DFT (r2SCAN) run on Ga₈CoY₂(101) [P4/mmm], top layer Ga, then Ga and Y finished: electron work function = 4.02 eV
DFT (r2SCAN) run on Ti₂CoS₄(100) [C2/m], top layer 2 S, then Ti finished: electron work function = 5.63 eV
DFT (r2SCAN) run on Zn₂Pd₃Nb(100) [P4/mmm], top layer NbZn₂, then 3 Pd finished: electron work function = 3.59 eV
DFT (r2SCAN) run on alpha-dicobalt silicide(100), top layer Co, then Co and Si finished: electron work function = 4.43 eV
r2SCAN+rVV10 run on niobium triselenide(100) [P2₁/m], top layer Se, then Se, Se and Nb finished: electron work function = 5.19 eV
DFT (r2SCAN) run on RhNb₃(100) [Pm-3n], top layer half a plane of Nb, then Nb₂Rh finished: electron work function = 4.10 eV
DFT (r2SCAN) run on InAg₂Gd(100) [Fm-3m], top layer half a plane of Ag, then GdIn finished: electron work function = 3.88 eV
DFT (r2SCAN) run on Al₃Cu₂FeZr₂Hf(011) [Amm2], top layer Al, then ZrFeAl, Al, Cu and Hf finished: electron work function = 4.28 eV